A Zn atom (bonded to 3 O at 1.91 to 2.01 Å and 1 N at 2.07 Å; bonded to the added N; 1.4 Å into the amorphous In3GaZn2O8 from the interface) at N on O's site with added H (charge 0; 2.4 Å into the amorphous In3GaZn2O8 from the interface) in a stack of amorphous HfO2 on amorphous In3GaZn2O8 was studied in r2SCAN ΔSCF on HSE06 geometries (remark: atoms' shifts narrowly missed their lab check; one small model of the interface; a lower structure may be missing), where its Zn 2p core-level shift relative to the same atom in the defect-free structure equals 0.16 eV. Within r2SCAN-D4//ωB97X-D3(BJ), gaseous TiCp(OH) (name: (cyclopentadienyl)(hydroxo)titanium) (remark: not checked against measurements) is found to have an IP_vert of 6.21 eV and an adiabatic ionization energy of 6.10 eV. Within r2SCAN+rVV10, single V adatom on a free-standing pristine InSe monolayer (at the preferred binding site) is found to have a vertical distance from the sheet midplane of 0.00 angstrom, a net Bader charge of V of 0.57 e, a Hirshfeld magnetic moment of V of 3.22 μ_B, a N↑ − N↓ of 5 μ_B, a nearest-neighbour V–Se distance of 2.62 angstrom and a nearest-neighbour V–In distance of 2.85 angstrom. Within a collision-limit estimate on ωB97M(2)//PBE0-D3(BJ), the gas-phase reaction TiCp2F2 → TiCp2F + F (remark: not checked against measurements) is found to have an upper limit of log10 k∞ (k∞ in s⁻¹) at 200 °C of -33.1, an upper limit of log10 k∞ (k∞ in s⁻¹) at 300 °C of -24.2 and an upper limit of log10 k∞ (k∞ in s⁻¹) at 400 °C of -18.0. hexagonal wurtzite GaN having Zn on 12.5% of its cation sites and compensating vacancies on 4.17% of its N sites (fully relaxed, single Ga₄₂Zn₆N₄₆ SQS, single domain) was studied in DFT (PBEsol) (remark: the same calculation in r2SCAN+rVV10 missed its lab check), where its piezoelectric modulus d33 equals 3.2 pm/V, its piezoelectric modulus d31 equals -1.8 pm/V, its piezoelectric modulus d15 equals -3.9 pm/V and its effective piezoelectric coefficient d33,f of a clamped film along c equals 2.29 pm/V. Within RPBE ΔSCF on r2SCAN+rVV10 geometries, a surface Ir atom (bonded to 9 Ir, and to Si of the adsorbate; 0.1 Å above the adsorbate-free surface's top heavy atom) beside reacted SiCl4 (split into Cl3Si (on Ir) and Cl (on Ir)) on adsorbate-free Ir (111) facet (areal coverage of 0.98 per square nanometer) (remark: its lab check passed, but had no case like this; other products may be lower) is found to have an Ir 4f7/2 core-level binding energy relative to E_F (calibrated against one experimental peak) of 60.57 eV and an iridium 4f7/2 core-electron binding energy shift (ΔCEBE) from the same level in the substrate of -0.24 eV. Within B3LYP-D4/C-PCM with no outer waters, [Al(C₂H₃O₂)₂(H₂O)₄]⁺ in aqueous solution (octahedral, singlet, ligand bound by 2 carboxyl O; ligand, in any protonation state: acetate) is found to have a maximum harmonic vibrational wavenumber of 3810 cm^-1. Within HSE06 hybrid DFT, a Si_{Hf} center in HfZrO₄ (Pc) (ordered phase of the alloy, minimum-energy defect configuration at each q) (remark: not checked against measurements) is found to have a charge-state -1 relaxation volume, Fermi level pinned to the valence band edge of 3.2 Å³ and a relaxation volume ΔV_rel of the -1 charge state, Fermi energy at the conduction band edge of 1.5 Å³. Within r2SCAN ΔSCF on r2SCAN+rVV10 geometries, a C atom (in C9H15Pt; bonded to 3 H and Pt; one of 3 alike) of the adsorbed product of the step Pt(MeCp)Me3 → C9H15Pt* + H* (Pt(MeCp)Me3 dissociates at a C-H bond of the ring's methyl) on (2×2)-O/Ru(0001) (0.25 ML, hcp hollow) (areal coverage of 0.99 per square nanometer) (remark: not checked against measurements; the product may have lower forms; a charge-transfer final state, so the main line may lie higher) is found to have a C 1s binding energy shift relative to C bonded to 3 H and Pt in gas-phase MeCpPtMe3, with the work function of the adsorbate-free surface added of -0.07 eV and a final-state (screening) part of the C 1s shift (relative to C bonded to 3 H and Pt in gaseous Pt(MeCp)Me3, after adding the adsorbate-free surface's work function) of -1.45 eV. An O atom (bonded to 1 In, 1 Ga and 1 Zn; to 1 In, 1 Ga and 2 Zn without the defect; 3.13 Å from the defect) at interstitial H (charge -1; as a hydroxyl; nearest metals Zn at 2.5 Å, Ga at 2.6 Å, Zn at 2.6 Å, Ga at 2.8 Å and In at 2.8 Å) in a-InGaZnO₄ (cooling rate 270 K/ps) was studied in HSE06 on r2SCAN geometries (remark: such values missed their lab check; a learned potential made the glass; it may ionize in a larger cell; metals trap two of the electrons, and in HSE06 such forms are almost never as stable as charge +1), where its C_Q(¹⁷O) equals 4.64 MHz. The reaction [C5H14NSi]* + SiH2I2 → I* + [C5H14NSi]SiH2I* at a full inhibitor layer of (dimethylamino)trimethylsilane (bound by SiMe3(NMe2) → SiC5H14N* + ½ H2; 2.0 per nm²) on bare W(110) (1.48 nm² cell) was studied in r2SCAN+rVV10 (remark: not checked against measurements), where its TS energy relative to separated reactants equals 0.19 eV and its activation energy from the adsorbed state equals 0.61 eV. Within r2SCAN on HSE06 geometries, the Te_{Si}–Vac_{Si} center in Si (charge -1, spin 1/2, about Cs symmetry, nucleus: Si with 4 Si at 2.36 to 2.37 Å, 6.15 Å from the atom with the most spin, mean of 2 alike) (remark: the isotropic part lacks core polarization) is found to have a Fermi-contact hyperfine coupling a for silicon-29 of -11.0 MHz and a b(²⁹Si) (A∥ = a + 2b) of -1.73 MHz.